At the DFT-r2SCAN level, an O vacancy holding one H in amorphous In-Ga oxide (In:Ga = 1:2) (remark: a learned potential made the glass; not checked against measurements; leaves out levels buried in the valence band; some of its traps are shallow in r2SCAN, and may ionise in a larger cell) shows a σ of the occupied KS defect level over sites, charge -1 of 0.27 eV.
According to DD-PBE0 on HSE06 geometries, a Sc substitutional on Zr neighboring a La substitutional on Zr (Sc<sub>Zr</sub>–La<sub>Zr</sub>) in monoclinic ZrO<sub>2</sub> (space group P2<sub>1</sub>/c) (charge -1, spin 1/2, about C1 symmetry) (remark: this charge is never the stable one) has a summed spin population Σρ(La) of 0.02 electrons, a summed spin population Σρ(O) of 1.01 electrons, a summed spin population Σρ(Sc) of -0.01 electrons and a summed spin population Σρ(Zr) of -0.02 electrons.
According to DFT-r2SCAN, a Zr substitutional on Hf neighboring a Sc substitutional on Hf (Zr<sub>Hf</sub>–Sc<sub>Hf</sub>) in monoclinic HfO<sub>2</sub> (space group P2<sub>1</sub>/c) (charge -1, atom: Zr with 7 O at 2.02 to 2.28 Å, part of the defect) has a ground-state partial charge on zirconium from Bader analysis of 2.65 e.
At the r2SCAN+rVV10//rev-vdW-DF2 level, the reaction Ir(MeCp)(cod)* → Ir(cyclo[CCH2CH2CHCHCH2CH2CH])(MeCp)* + H* on Ir(211) precovered with 7.7 O per nm² (1.82 nm² cell, cod: 1,5-cyclooctadiene) (remark: the same calculation in rev-vdW-DF2 missed its lab check on clean surfaces' barriers; an adsorbed state may be short-lived) shows an energy barrier for the surface reaction from the adsorbed initial state of 1.37 eV.
According to DFT-PBEsol, layered hexagonal (held flat) GaN with Be on 12.5% of the cation sites and Ge on 12.5% of the cation sites (stress-free, one quasi-random Ga36Be6Ge6N48 cell) (remark: not checked against measurements) has an energy relative to the wurtzite phase of 435.2 meV per formula unit.
According to DFT (LDA), B1 MgO with 6 substitutional Be on the Mg sublattice per 16-formula-unit supercell (lowest arrangement found, stress-free, space group P1, pseudocubic axes a ≤ b ≤ c, single domain at 0 K and fixed strain) (remark: the same calculation in r2SCAN+rVV10 missed its lab check; the rock-salt cell is probably only metastable; the rock-salt cell is far from its ideal form; r2SCAN+rVV10 misses the rise in permittivity seen in real (Be,Mg)O films) has a static dielectric constant κ along the highest-permittivity principal axis of 20.8.
According to LAK on r2SCAN geometries, an O atom (bonded to 3 In and 1 Ga; to 2 In and 1 Ga without the defect; 2.87 Å from the defect) at interstitial H (charge +1; as a hydroxyl; nearest metals Zn at 2.2 Å, Zn at 2.4 Å, In at 2.6 Å, Zn at 2.6 Å and Ga at 2.9 Å) in amorphous In-Ga-Zn oxide (In:Ga:Zn = 1:3:2) (remark: such values missed their lab check; a learned potential made the glass) has a ¹⁷O quadrupole coupling C_Q (eQV_zz/h) of -3.06 MHz.
According to optB86b-vdW on r2SCAN geometries, vacancy-mediated migration of Ca in NbSi<sub>2</sub> (space group P6<sub>2</sub>22) (on Si's site, paired with a vacancy of Si) (remark: not checked against measurements) has a binding energy of the solute–vacancy pair (positive values mean binding) of 1.34 eV.
According to HISS, O on N's site next to a vacancy of Ga in wurtzite GaN (space group P63mc) (net spin 2 μB at charge 0 and 1 μB at charge -1) (remark: the spin is unsure; this method missed its lab check) has a charge-state transition level (-1/0) referenced to the VBM of 1.87 eV and a charge-state transition level (-1/0) under the CBM of 2.18 eV.
According to HSE06 (relaxed in HSE06), Cl_O in amorphous Ga-Zn oxide (Ga:Zn = 1:1) (mean over sites) (remark: a learned potential made the glass; not checked against measurements; some of its traps are shallow in r2SCAN, and may ionise in a larger cell) has a charge-state transition level (-1/+1) under the CBM of -0.08 eV.
At the r2SCAN+rVV10 level, the reaction Ga-O + HBr → Ga-Br + H-O of one molecule with one Ga-O bond in InGaZnO<sub>4</sub> glass (at one 1.84 Å bond picked as typical, with the attacked Ga bonded to 4 O, and the leaving O to 2 Ga and 1 Zn at angles of 118° and 122° to the bond) (remark: this method missed its lab check on reaction energies; a learned potential made the glass; other bonds change too; the search is unsure in glasses with a metal; the molecule falls apart with no barrier; the attacked bond doesn't fully break; includes a lasting rearrangement of the glass) shows a reaction energy ΔE referenced to the isolated molecule and the bare glass, negative if favorable of 1.79 eV.
At the LAK on r2SCAN geometries level, a Ga atom (bonded to 4 O; 3.97 Å from the defect) at interstitial H (charge -1; as a hydroxyl; nearest metals Ga at 2.4 Å, Ga at 2.6 Å, Ga at 3.0 Å, Ga at 3.4 Å and Ga at 3.4 Å) in Ga<sub>2</sub>O<sub>3</sub> in the amorphous phase (remark: such values missed their lab check; a learned potential made the glass; metals trap two of the electrons; includes a lasting rearrangement of the glass) shows a C_Q (e²qQ/h) of ⁷¹Ga of -9.5 MHz.
At the r2SCAN+rVV10 level, the etch step (*Si)(*SiH)Si(OH)2 + H2O(g) → (*SiH)Si(OH)3 + *SiH (H2O breaking the Si-Si back bond; once the site has reacted with 1 H2O) on H-terminated Si(110) (one H per surface Si atom) (1.25 nm² cell) shows a shift in the cell's outward dipole moment in the adsorbed-product state, referenced to the surface before the step of -0.46 e Å.
At the DFT (LDA) level, a coherent, periodic (110) multilayer of perovskite-phase SrTiO<sub>3</sub> and CaTiO<sub>3</sub> (1 and 3 cation planes in turn, stress-free, space group Pcc2, pseudocubic axes a ≤ b) (remark: not checked against measurements; omits the quantum motion that keeps real SrTiO3 non-polar) shows an average polar displacement of Ti along a of 0.000 Å, a mean polar off-centring of titanium along the b axis of 0.000 Å and an avg. Ti polar shift ∥ c of 0.119 Å.
According to rev-vdW-DF2, RuOF4* → RuF4* + O* on Ru(0001) already carrying 5.9 × 10¹⁴ CH3/cm² (1.02 nm² cell) (remark: this method missed its lab check on clean surfaces' barriers) has an energy barrier for the surface reaction from the adsorbed initial state of 0.18 eV and a transition-state destabilisation relative to the clean surface, both energies referenced to the gas (positive = less stable) of 0.39 eV.
At the DFT-HSE06 level, O_i close to the Si(110)–SiO<sub>2</sub> boundary (1.2 Å into the Si from interface 2, bonded to 2 Si at charge 0, bonded to 2 Si at charge -2) (remark: one site in one model; its rebonding leaves an atom further out short of a bond) shows a total spin moment in charge state -2 of 0.00 μB, a shortest bond length of the O atom, to Si, charge state -2 of 1.701 Å and an intrinsic atomic orbital charge, O atom, q = -2 of -0.96 e.
According to HSE06 on r2SCAN geometries, a Zn atom (bonded to 5 O; 3.84 Å from the defect) at an O vacancy holding one H (charge +1; as H on metal; the missing O was bonded to 1 In, 1 Ga and 1 Zn; nearest metals Ga at 1.9 Å, Zn at 2.2 Å, Zn at 2.7 Å, In at 3.0 Å and Ga at 3.7 Å) in a-InGaZnO (In:Ga:Zn = 2:1:2) (remark: such values missed their lab check; a learned potential made the glass; the sign means little, as η is near 1) has a C_Q(⁶⁷Zn) of -13.2 MHz.
At the harmonic transition-state theory on optB88-vdW//rev-vdW-DF2 level, the reaction Si<sub>3</sub>H<sub>8</sub>* → SiH<sub>3</sub>SiHSiH<sub>3</sub>* + H* on Ni-terminated δ-Ni<sub>2</sub>Si(100) (axes b < a < c) precovered with 2.9 CH<sub>2</sub>CHCH<sub>2</sub> per nm² (1.05 nm² cell) (remark: the same calculation in rev-vdW-DF2 missed its lab check on clean surfaces' barriers; the layer rearranges into a higher form than its reference, and a lower one may exist) shows a log10 of the reactive sticking probability at 300 °C, assuming no blocking by the layer of 0.0.
At the DFT-HSE06 level, a regular Al-O bond near the interface of Al2O3 on 4H-SiC(0001) (1.3 Å into the amorphous Al2O3 from interface 1, the Si face, (0001), of 4H-SiC against Al2O3, total charge 0, reaction: among the atoms of Al-O + HF, a step that breaks O-H and forms O-H) (remark: one path at one site in one model; a more direct path may be much lower; not checked against measurements) shows an E<sub>a</sub> (forward) of 1.09 eV and a barrier height for the reverse reaction of 0.70 eV.
At the RPBE//rev-vdW-DF2 level, Ni(CH<sub>3</sub>N(CH<sub>3</sub>)CH<sub>2</sub>CHN(CH<sub>3</sub>)CH<sub>3</sub>)Cl<sub>2</sub> adsorbed on the Al-terminated NiAl(100) surface (remark: the same calculation in rev-vdW-DF2 missed its lab check; some starts fell apart, so it may be short-lived) shows a formation energy relative to Ni(s), CH<sub>4</sub>(g), NH<sub>3</sub>(g), HCl(g) and H<sub>2</sub>(g) of 3.80 eV.
According to PBEsol on HSE06 geometries, a vanadium substitutional on Si in 3C-SiC (space group F-43m) (3C polytype, charge 0, spin 1/2, about D2d symmetry, nucleus: V with 4 C at 1.96 Å, part of the defect and with the most spin) (remark: not checked against measurements; not a gapped ground state in this method) has a C<sub>Q</sub>(⁵¹V) of -4.04 MHz.
At the r2SCAN+rVV10//rev-vdW-DF2 level, CH<sub>3</sub>C(O)<sub>2</sub>CHC(CH<sub>3</sub>)O(ad) → acac(ad) + O(ad) on platinum (111) (acac: acetylacetonate) (remark: not checked against measurements) shows a Δ<sub>r</sub>E for separately adsorbed species of -0.34 eV.
At the PBE0-D3(BJ)/SMD//B3LYP-D4 level, In–O bond cleavage in In(OH)F(H<sub>2</sub>O)-OIn(OH)<sub>2</sub>(H<sub>2</sub>O) (a cluster model of In<sub>2</sub>O<sub>3</sub>) by HCl in aqueous solution (3 further explicit waters, etchant at 1 mol/L, its parts already together, a path on which the metal first binds the new group) (remark: this method missed its lab check; the change with temperature is unreliable; the metal has fewer neighbors than in many solids, so may react far more easily than its film; the metal may hold too few waters; ωB97M-V's barriers on metals are below measured ones; forms with a further bridge, which can be much lower, were left out) shows a log10 k (Eyring, per bond, k in s⁻¹, 80 °C, 1 M preassociated etchant) of 7.9.
According to transition-state theory on RPBE with r2SCAN+rVV10's prefactor, a single Al adatom at an A-type step on Al(111) with 50% Mg in the edge row, at every other site (remark: the same calculation in r2SCAN+rVV10 missed its lab check on barriers; the adatom is metastable, as it's lower once it enters or rearranges the surface; the added element's arrangement is assumed; the prefactor is assumed, and may be tenfold off) has an exchange rate per path for step descent at 25 °C of 4.7e+10 s⁻¹ and an exchange rate per path for step descent at 100 °C of 1.1e+11 s⁻¹.
At the RPBE on rescaled rev-vdW-DF2 geometries level, one Zn_Ti substitutional defect at 2.2 Å depth under the TiN(100) surface (remark: the same calculation in rev-vdW-DF2 missed its lab check on pure metals) shows an E<sub>sub</sub> (Zn replacing Ti, solid Zn and Ti as references) of 3.85 eV and a segregation energy relative to the equivalent site 4.2 Å below the surface (negative if this site is favored) of -0.09 eV.
At the DFT-PBEsol level, Pca2₁ HfO<sub>2</sub> with La on 6.25% and V on 6.25% of the cation sites (stress-free, one quasi-random Hf28La2V2O64 cell, single domain, axis 1 the long one and 3 along the polarization as counted from fluorite) (remark: not checked against measurements) shows an elastic stiffness constant C<sub>11</sub> of 298 GPa, an elastic stiffness constant C<sub>22</sub> of 347 GPa, an elastic stiffness constant C<sub>33</sub> of 360 GPa, an elastic stiffness constant C<sub>23</sub> of 125 GPa, an elastic stiffness constant C<sub>13</sub> of 99 GPa and an elastic stiffness constant C<sub>12</sub> of 116 GPa.
According to r2SCAN with HSE06 band edges, Fe substituting for Dy in cubic Dy2O3 (space group Ia-3, #206) (on the 8a site with 6 O neighbours at a mean 2.28 Å) (remark: less sure for a partly filled d or f shell; the host's gap may be too narrow; this method missed its lab check) has a charge-state transition level (+1/+2) referenced to the VBM of 1.15 eV, a charge-state transition level (+1/+2) under the CBM of 4.31 eV, a charge-state transition level (0/+1) referenced to the VBM of 1.44 eV, a charge-state transition level (0/+1) under the CBM of 4.01 eV, a charge-state transition level (-1/0) referenced to the VBM of 3.61 eV and a charge-state transition level (-1/0) under the CBM of 1.85 eV.
According to DFT-r2SCAN, a Zr substitutional on Al neighboring a Hf substitutional on Al (Zr<sub>Al</sub>–Hf<sub>Al</sub>) in α-Al<sub>2</sub>O<sub>3</sub> (charge 0) has an avg. Bader charge (3 O sites, 1.7 Å from defect center) of -1.54 e, an avg. Bader charge (6 O sites, 2.9 Å from defect center) of -1.59 e, an avg. Bader charge (5 Al sites, 3.0 Å from defect center) of 2.51 e, an avg. Bader charge (2 O sites, 4.6 Å from defect center) of -1.68 e and an avg. Bader charge (3 O sites, 5.9 Å from defect center) of -1.67 e.
At the rev-vdW-DF2//r2SCAN+rVV10 level, the reaction In* + 3 F* + 2 Hdmae(g) → In vacancy + InF(dmae)2(g) + 2 HF(g) (dmae = 2-dimethylaminoethoxide) at a top In atom (originally bonded to 3 O and 3 F) on fluorinated bixbyite In2O3(111), with 3.4 F per nm² (1.78 nm² cell) (remark: r2SCAN+rVV10 missed its lab check on which materials etch) shows an overall reaction energy, normalised to the number of atoms removed of 4.36 eV.
According to DFT-r2SCAN, in-plane Mg diffusion in the Σ5 (210)/[001] symmetric tilt GB of BCC Mo (remark: this method missed its lab check) has an E<sub>seg</sub> relative to the most stable bulk Mo site (negative = bound) of -0.64 eV.
According to RPBE//r2SCAN+rVV10, the reaction O-AlEt2* + O3 → O-AlEt(OOOEt)* (oxidant's insertion; following O-H* + AlEt3 → O-AlEt2* + C2H6; the grafted Al is bonded to one O and one OH of the surface) on silanol-terminated SiO<sub>2</sub>(101) in the α-cristobalite structure, α<sub>OH</sub> = 4.9 OH/nm² (single silanols only) (1.63 nm² cell) (remark: not checked against measurements; a barrierless path may exist; a lower path may exist; a spin crossing wasn't calculated; its electronic state is in doubt; one determinant describes ozone poorly) has an apparent barrier referenced to separated reactants of -0.75 eV and an activation energy for the back reaction of 2.15 eV.
At the rev-vdW-DF2 level, the reaction Si2H6* + F* → SiH3SiH2* + HF* on Ru/Si-terminated CsCl-type RuSi(110) precovered with 12.3 F per nm² (0.97 nm² cell) (remark: this method missed its lab check on clean surfaces' barriers; the surface itself rearranges; the layer rearranges into a lower form than its reference; an adsorbed state may be short-lived; it may split as it lands; the layer has a lower arrangement that the search missed; may include a further rebuilding of the surface; only an estimate, as no saddle converged) shows an E<sub>TS</sub> − E<sub>IS</sub>, with the reactants adsorbed separately as the initial state of 1.16 eV.